Computed values

silicon-XII; r2SCAN; lowest zone-centre optic mode frequency (negative when imaginary): 152.0 cm⁻¹
cubic Ru2FeSi (space group No. 225); r2SCAN; avg. Fermi velocity vF: 4.141 10⁵ m/s; DOS spin polarization near EF: 74.30 %; maximum local spin moment: 3.190 μB; vs measured: ordered moment = 3.7 μB (Heusler, L21/B2, for Fe, 4.2 K)
γ-copper(I) bromide, -1% [111] uniaxial strain; PBEsol (remark: doubtful); uniaxial stress σ (positive in tension): -0.535 GPa
hexagonal W3Mo5N8 (space group No. 187), (0001)-plane biaxial strain: -2.25%, cell clamped out of plane; r2SCAN; mean nearest-neighbor separation: 2.133 Å; shortest Mo–neighbor distance in the first coordination shell: 2.111 Å; maximum distance from Mo to its first-shell neighbors: 2.187 Å
SnGe2O6 (space group C2), +2% biaxial strain in the (010) plane; PBEsol; cell parameter a: 9.278 Å; unit-cell edge length b: 4.870 Å; unit cell dimension c: 5.997 Å; volumetric mass density: 4.411 g/cc; maximum distance from O to its first-shell neighbors: 1.954 Å; lattice strain perpendicular to the (010) planes: -1.344 %
tetragonal zinc gallium selenide (space group No. 82), in the unit cell of CdGa2Se4; r2SCAN; computed band gap Eg: 1.67 eV; vs measured: unstrained ZnGa2Se4 (defect chalcopyrite, I-4): band gap = 2.2 eV (298 K, approximate)
trigonal GeSi5C6 (space group No. 156), -1.5% equibiaxial strain in (0001); PBE; volume: 10.5 Å³ per atom
InGa3Se3S (space group P3m1); PBE+D3(BJ) (remark: without LO-TO splitting); maximum zone-center phonon frequency (no LO-TO splitting): 300 cm⁻¹